Simulation summary

At the r2SCAN+U level, the (10-14) face of lanthanum cobalt manganese oxide (La2CoMnO6) (#148) (terminated by O over O and La2CoMnO2) shows a surface energy of 1.27 J/m². According to r²SCAN, the (001) face of yttrium platinum sulfide (Y2PtS) (#63) (terminated by Y2PtS over Y2PtS) has a surface energy of 1.33 J/m².